Computed values

orthorhombic Hf3ZrO8 (space group Amm2), (001) biaxial strain, ε = -0.75%
functional: PET-OMat-S+D3(BJ) (machine-learned potential)
ΔE vs. the undeformed cell: 2.277 meV per atom
⟨σ∥⟩ (tension positive): -4.436 GPa

trigonal Al2NP (space group P3m1), (0001) plane strained biaxially by +2%, remaining dimensions unchanged
functional: GGA-PBEsol
ΔE vs. the undeformed cell: 9.483 meV per atom
⟨σ∥⟩ (tension positive): 4.929 GPa

NaAlH4 (space group I41/a), -3% biaxial strain in the (001) plane
functional: GGA-PBE
ΔE vs. the undeformed cell: 3.549 meV per atom
⟨σ∥⟩ (tension positive): -1.583 GPa

orthorhombic Mo2Se3Te (space group Imm2), (010) biaxial strain, ε = -0.75%
functional: PBE+D3(BJ)
ΔE vs. the undeformed cell: 1.604 meV per atom
⟨σ∥⟩ (tension positive): -1.537 GPa

monoclinic CdHgSTe (space group P2), (100) plane strained biaxially by +3%, remaining dimensions unchanged
functional: PET-OMat-S (machine-learned potential)
ΔE vs. the undeformed cell: 10.62 meV per atom
⟨σ∥⟩ (tension positive): 1.795 GPa

SiV2MoO10, two-dimensional (2D) nanosheet, uniaxial strain of +0.75% in the sheet plane, transverse to the shortest primitive vector
functional: PET-OMat-S (machine-learned potential)
ΔE vs. the undeformed cell: 0.132 meV per atom
σ2D (uniaxial, tensile positive): 0.229 N/m

GeSiC2 (space group P3m1), +1% biaxial strain in the (0001) plane
functional: GFN1-xTB (tight binding)
ΔE vs. the undeformed cell: 3.176 meV per atom
⟨σ∥⟩ (tension positive): 4.266 GPa

orthorhombic Ag2CuSn (space group Pmm2), (001) plane strained biaxially by +2%, remaining dimensions unchanged
functional: MACE-MPA-0 (machine-learned potential)
ΔE vs. the undeformed cell: 6.664 meV per atom
⟨σ∥⟩ (tension positive): 2.791 GPa

orthorhombic Mg2CdZn2Te5 (space group Imm2), (010) biaxial strain, ε = -0.75%
functional: PET-MAD-S 1.6+D3(BJ) (machine-learned potential)
ΔE vs. the undeformed cell: 0.886 meV per atom
⟨σ∥⟩ (tension positive): -0.592 GPa

monoclinic Ta2NbMoC4 (space group C2/m), (100) biaxial strain, ε = -0.75%
functional: MACE-MPA-0 (machine-learned potential)
ΔE vs. the undeformed cell: 2.348 meV per atom
⟨σ∥⟩ (tension positive): -4.537 GPa

rhombohedral In2CS (space group R3m), (0001) biaxial strain, ε = -2%
functional: PET-OMat-S (machine-learned potential)
ΔE vs. the undeformed cell: 8.864 meV per atom
⟨σ∥⟩ (tension positive): -3.452 GPa

trigonal tellurium (space group P3_121), -1% uniaxial strain parallel to [1-100]
functional: PBE+D3(BJ)
ΔE vs. the undeformed cell: 0.340 meV per atom
uniaxial stress (tension positive): -0.339 GPa

Ni8As6BiSb (space group Fmm2), +1.5% uniaxial strain along [001]
functional: SevenNet-l3i5 (machine-learned potential)
ΔE vs. the undeformed cell: 0.735 meV per atom
uniaxial stress (tension positive): 1.005 GPa

monoclinic Ti2NiCu (space group P2_1/m), +0.75% uniaxial strain parallel to [001]
functional: MACE-MPA-0 (machine-learned potential)
ΔE vs. the undeformed cell: 0.404 meV per atom
uniaxial stress (tension positive): 1.236 GPa

orthorhombic TiSi2O6 (space group C222), (001) biaxial strain, ε = +3%
functional: PW91
ΔE vs. the undeformed cell: 9.658 meV per atom
⟨σ∥⟩ (tension positive): 3.324 GPa

rhombohedral AlInN2 (space group R3m), (0001) biaxial strain, ε = +2%
functional: GGA-PBEsol
ΔE vs. the undeformed cell: 10.24 meV per atom
⟨σ∥⟩ (tension positive): 6.282 GPa

tetragonal MnFePtNi9 (space group P4mm), (110) biaxial strain, ε = -1.6%
functional: MACE-MPA-0 (machine-learned potential)
ΔE vs. the undeformed cell: 7.469 meV per atom
⟨σ∥⟩ (tension positive): -6.527 GPa

orthorhombic GaAlNP (space group Pmc2_1), (001) biaxial strain, ε = +0.75%
functional: SevenNet-l3i5 (machine-learned potential)
ΔE vs. the undeformed cell: 0.742 meV per atom
⟨σ∥⟩ (tension positive): 1.029 GPa

tetragonal PdNi9Al2 (space group P4/mmm), (001) biaxial strain, ε = -2%
functional: EAM (force field)
ΔE vs. the undeformed cell: 4.537 meV per atom
⟨σ∥⟩ (tension positive): -3.205 GPa

TiNbO4 (space group Cmmm), +3.38% shear strain between [010] and [001]
functional: PET-MAD-S 1.6 (machine-learned potential)
ΔE vs. the undeformed cell: 4.185 meV per atom
shear stress: 3.638 GPa

trigonal AgSbSeTe (space group P3m1), (0001) biaxial strain, ε = -2%
functional: MACE-MPA-0 (machine-learned potential)
ΔE vs. the undeformed cell: 4.765 meV per atom
⟨σ∥⟩ (tension positive): -1.421 GPa

sillimanite (Al2SiO5) (space group Pnma), (100) plane strained biaxially by +1.6%, remaining dimensions unchanged
functional: MACE-MPA-0 (machine-learned potential)
ΔE vs. the undeformed cell: 6.811 meV per atom
⟨σ∥⟩ (tension positive): 6.168 GPa

orthorhombic WGeO4 (space group Pnna), (010) biaxial strain, ε = +0.5%
functional: r²SCAN
ΔE vs. the undeformed cell: 0.252 meV per atom
⟨σ∥⟩ (tension positive): 0.924 GPa

rhombohedral In2PAs (space group R3m), (0001) biaxial strain, ε = -2.4%
functional: GGA-PBE
ΔE vs. the undeformed cell: 12.20 meV per atom
⟨σ∥⟩ (tension positive): -3.003 GPa